Computed values

Q: What does DFT (r2SCAN) give for RbK2AmV2O8 (P-3m1)?
A: The sizes of spin moments (with spin-orbit coupling, Am) is 5.14 μB and the net spin moment (with spin-orbit coupling) is 5.82 μB per formula unit.

Task: estimate the DFT (r2SCAN) result for Rb6AmO6 (R-3).
Answer: sizes of spin moments (with spin-orbit coupling, Am) 3.08 μB, sizes of spin moments (with spin-orbit coupling, O) 0.10 μB and net spin moment (with spin-orbit coupling) 2.86 μB per formula unit

Q: What does DFT (r2SCAN) give for V2CoPt3 (Cmmm)?
A: The sizes of spin moments (with spin-orbit coupling, V) is 1.61 μB and the sizes of spin moments (with spin-orbit coupling, Co) is 1.86 μB.

Q: What does DFT (r2SCAN) give for GdBi4O8 (Cm)?
A: The sizes of spin moments (with spin-orbit coupling, Gd) is 6.83 μB.

Task: estimate the DFT (r2SCAN) result for Fe2NiPt (P4/mmm).
Answer: sizes of spin moments (with spin-orbit coupling, Fe) 3.12 μB, sizes of spin moments (with spin-orbit coupling, Ni) 0.81 μB, sizes of spin moments (with spin-orbit coupling, Pt) 0.37 μB and net spin moment (with spin-orbit coupling) 7.10 μB per formula unit

Q: What does DFT (r2SCAN) give for GdAuSi (P63/mmc)?
A: The sizes of spin moments (with spin-orbit coupling, Gd) is 7.10 μB and the net spin moment (with spin-orbit coupling) is 7.23 μB per formula unit.

Q: What does DFT (r2SCAN) give for HfFeCo4 (F-43m)?
A: The sizes of spin moments (with spin-orbit coupling, Hf) is 0.36 μB, the sizes of spin moments (with spin-orbit coupling, Fe) is 3.10 μB, the sizes of spin moments (with spin-orbit coupling, Co) is 1.70 μB and the net spin moment (with spin-orbit coupling) is 8.66 μB per formula unit.

Task: estimate the DFT (r2SCAN) result for KHgRu2O8 (P-1).
Answer: sizes of spin moments (with spin-orbit coupling, Ru) 0.41 μB

Q: What does DFT (r2SCAN) give for AcPa2NpO8 (I-4m2)?
A: The sizes of spin moments (with spin-orbit coupling, Np) is 3.08 μB.

Task: estimate the r2SCAN+rVV10 result for Rb2UPo3 (C2/m).
Answer: sizes of spin moments (with spin-orbit coupling, U) 2.27 μB

Task: estimate the r2SCAN+rVV10 result for K4ScPa3Te8 (R-3m).
Answer: sizes of spin moments (with spin-orbit coupling, Sc) 0.18 μB and sizes of spin moments (with spin-orbit coupling, Pa) 1.34 μB

Task: estimate the r2SCAN+U+rVV10 result for CsWCl6 (cesium hexachlorotungstate(V)) (R-3).
Answer: sizes of spin moments (with spin-orbit coupling, W) 0.59 μB

Task: estimate the DFT (r2SCAN) result for La3AmZr4O14 (R-3m).
Answer: sizes of spin moments (with spin-orbit coupling, Am) 5.20 μB and net spin moment (with spin-orbit coupling) 5.84 μB per formula unit

Q: What does r2SCAN+rVV10 give for BSCCO-2212 (Bi-2212) (Ccc2)?
A: The sizes of spin moments (with spin-orbit coupling, Cu) is 0.46 μB.

Task: estimate the r2SCAN+U result for MnNpF6 (Fm-3m).
Answer: sizes of spin moments (with spin-orbit coupling, Mn) 4.24 μB, sizes of spin moments (with spin-orbit coupling, Np) 2.52 μB and net spin moment (with spin-orbit coupling) 7.87 μB per formula unit

Q: What does DFT (r2SCAN) give for BaScOsO6 (P312)?
A: The sizes of spin moments (with spin-orbit coupling, Os) is 0.40 μB and the net spin moment (with spin-orbit coupling) is 0.89 μB per formula unit.

Q: What does DFT (r2SCAN) give for Co2Ir (Cm)?
A: The sizes of spin moments (with spin-orbit coupling, Ir) is 0.50 μB and the net spin moment (with spin-orbit coupling) is 4.28 μB per formula unit.

Task: estimate the r2SCAN+U result for CuOsF6 (P-31c).
Answer: sizes of spin moments (with spin-orbit coupling, Cu) 0.23 μB, sizes of spin moments (with spin-orbit coupling, Os) 1.27 μB and net spin moment (with spin-orbit coupling) 2.90 μB per formula unit

Task: estimate the DFT (r2SCAN) result for Y4NiTe (Pnma).
Answer: sizes of spin moments (with spin-orbit coupling, Ni) 0.20 μB and net spin moment (with spin-orbit coupling) 1.53 μB per formula unit

Task: estimate the DFT (r2SCAN) result for Ni14PtCu (Amm2).
Answer: sizes of spin moments (with spin-orbit coupling, Pt) 0.28 μB and net spin moment (with spin-orbit coupling) 10.60 μB per formula unit

Task: estimate the r2SCAN+rVV10 result for NpO2(NO3)2·3H2O (P-1).
Answer: sizes of spin moments (with spin-orbit coupling, Np) 0.73 μB and net spin moment (with spin-orbit coupling) 0.93 μB per formula unit

Task: estimate the r2SCAN+U result for Ba3UZr2O9 (P-3m1).
Answer: sizes of spin moments (with spin-orbit coupling, U) 1.54 μB and net spin moment (with spin-orbit coupling) 1.91 μB per formula unit

Task: estimate the DFT (r2SCAN) result for TlBa2NpF8 (I-4m2).
Answer: sizes of spin moments (with spin-orbit coupling, Np) 3.42 μB

Task: estimate the r2SCAN+U result for BaNpO2(PO4)·H2O (P21/c).
Answer: sizes of spin moments (with spin-orbit coupling, Np) 1.48 μB and net spin moment (with spin-orbit coupling) 0.93 μB per formula unit

Q: What does DFT (r2SCAN) give for Sc3Mn2PtGe3 (Amm2)?
A: The sizes of spin moments (with spin-orbit coupling, Mn) is 3.59 μB.

Q: What does r2SCAN+U give for VSbF5 (C2/c)?
A: The sizes of spin moments (with spin-orbit coupling, V) is 2.24 μB.

Task: estimate the r2SCAN+U+rVV10 result for WICl3 (C2/m).
Answer: sizes of spin moments (with spin-orbit coupling, W) 1.20 μB

Task: estimate the DFT (r2SCAN) result for La3Cu2Sn3 (Cmcm).
Answer: sizes of spin moments (with spin-orbit coupling, La) 0.12 μB

Q: What does r2SCAN+rVV10 give for UOBr (R-3m)?
A: The sizes of spin moments (with spin-orbit coupling, U) is 2.01 μB.

Task: estimate the DFT (r2SCAN) result for Mn2Pt4Cu3 (C2/m).
Answer: sizes of spin moments (with spin-orbit coupling, Mn) 3.96 μB

Task: estimate the DFT (r2SCAN) result for HfVAs (Pnma).
Answer: sizes of spin moments (with spin-orbit coupling, V) 0.70 μB

Q: What does r2SCAN+U give for Mn2SnV3(PO4)6 (P1)?
A: The sizes of spin moments (with spin-orbit coupling, Mn) is 4.31 μB.